Simulation summary

Within DFT (r2SCAN), the Ba-Ca-Zn compound BaCaZn (space group P4/nmm, no. 129) is found to have a resistivity at 300 K of 53 μΩ cm. Within DFT (r2SCAN), Ca2RuZn3 (space group R-3m) is found to have a resistivity at 300 K of 41 μΩ cm. barium palladium germanide (BaPd2Ge) (space group R-3m, no. 166) was studied in DFT-PBEsol, where its resistivity at 300 K equals 19 μΩ cm. Within DFT (r2SCAN), the Ti-Li-Al compound Ti2LiAl3 (space group Cmmm, no. 65) (on the lattice of Ti2ZnAl3) is found to have a resistivity at 300 K of 19 μΩ cm. Within DFT (r2SCAN), the Mg-Sc-Ag compound Mg2Sc3Ag (space group P4/mmm, no. 123) is found to have a resistivity at 300 K of 31 μΩ cm. Within DFT (r2SCAN), BaSrMg (space group F-43m) (on the lattice of BaSrIn) (remark: doubtful: two programs disagree under PBEsol) is found to have a resistivity at 300 K of 106 μΩ cm. Within DFT (r2SCAN), the Pd-In-Sn compound PdInSn (space group P4_2/mmc, no. 131) is found to have a resistivity at 300 K of 10 μΩ cm. the Ru-Pd-Zn compound RuPdZn2 (space group Fm-3m, no. 225) was studied in DFT-PBEsol, where its resistivity at 300 K equals 6 μΩ cm. TaW5Nb2 (space group I4/mmm) was studied in DFT-PBEsol, where its resistivity at 300 K equals 4 μΩ cm. titanium gold gallium carbide (Ti4AuGaC2) (space group P-6m2, no. 187) was studied in DFT (r2SCAN), where its resistivity at 300 K equals 50 μΩ cm. the Y-Rh-Au-Cu compound YRhAuCu (space group Pmmm, no. 47) (on the lattice of YRhAuAg) was studied in DFT (r2SCAN), where its resistivity at 300 K equals 11 μΩ cm. B2 MgLa (space group Pm-3m, no. 221) was studied in DFT (r2SCAN), where its resistivity at 300 K equals 60 μΩ cm. the Mg-Cu-Ag compound Mg3CuAg2 (space group P4/mmm, no. 123) (on the lattice of Mg3AuAg2) was studied in DFT (r2SCAN), where its resistivity at 300 K equals 5 μΩ cm. Within DFT (r2SCAN), Ti3AlN2 MAX phase (on the lattice of Ti3GaN2) is found to have a resistivity at 300 K of 54 μΩ cm. the Pd-Ag-Cu compound Pd5Ag2Cu (space group I4/mmm, no. 139) was studied in DFT-PBEsol, where its resistivity at 300 K equals 5 μΩ cm. Within DFT (r2SCAN), calcium copper ruthenium germanide (CaCuRuGe2) (space group I-4m2, no. 119) is found to have a resistivity at 300 K of 31 μΩ cm. Within DFT-PBEsol, tantalum palladium germanide (TaPdGe2) (space group P4/nmm, no. 129) is found to have a resistivity at 300 K of 53 μΩ cm. Within DFT (r2SCAN), the Pd-Cu compound Pd3Cu (space group I4/mmm, no. 139) is found to have a resistivity at 300 K of 15 μΩ cm. TaW3Mo3Al (space group R3) was studied in DFT (r2SCAN), where its resistivity at 300 K equals 54 μΩ cm. the Sr-Pt-Al compound Sr2Pt2Al (space group Immm, no. 71) (on the lattice of Sr2Pt2Sn) was studied in DFT-PBEsol, where its resistivity at 300 K equals 20 μΩ cm. Ba4SiP (space group P4/mmm, no. 123) was studied in DFT (r2SCAN) (remark: doubtful), where its resistivity at 300 K equals 98 μΩ cm. Within DFT (r2SCAN), the Nb-Cu compound Nb3Cu2 (space group I4/mmm, no. 139) is found to have a resistivity at 300 K of 21 μΩ cm. VB (space group Pnma) was studied in DFT-PBEsol, where its resistivity at 300 K equals 11 μΩ cm. When VB (Cmcm) is measured, the resistivity is 35 μΩ cm (approximate). the W-Ir-Rh compound W2IrRh (space group Cmmm, no. 65) was studied in DFT (r2SCAN), where its resistivity at 300 K equals 8 μΩ cm.